Task: estimate the optB88-vdW//rev-vdW-DF2 result for SiI3N(CH3)2 adsorbed on Si-terminated C49-TiSi2(021) (axes a < c < b) (remark: the same calculation in rev-vdW-DF2 missed its lab check; some starts fell apart, so it may be short-lived).
Answer: E_ad (negative = bound) -0.97 eV and formation energy relative to CH4(g), NH3(g), SiH4(g), HI(g) and H2(g) -1.73 eV

Task: estimate the r²SCAN+rVV10//rev-vdW-DF2 result for HI(ads) on Si-terminated MoSi2(112), tetragonal phase (remark: the same calculation in rev-vdW-DF2 missed its lab check; some starts fell apart, so it may be short-lived).
Answer: E_ad (negative = bound) -0.34 eV

Task: estimate the rev-vdW-DF2//r²SCAN+rVV10 result for MeOH adsorbed on hydroxylated rutile SnO2(110), with 4.7 terminal OH and 4.7 bridging OH per nm² (intact molecule, surface coverage 0.78 nm^-2) (remark: not checked against measurements; depends on the slab's thickness).
Answer: energy of adsorption, negative when adsorption is favorable -0.65 eV

Task: estimate the ωB97M-V//r²SCAN+rVV10 result for Si2Cl6 adsorbed on a freestanding MoS2 monolayer with one S vacancy per 16 top-layer S sites (intact molecule, surface coverage 0.72 nm^-2) (remark: not checked against measurements).
Answer: energy of adsorption, negative when adsorption is favorable -0.69 eV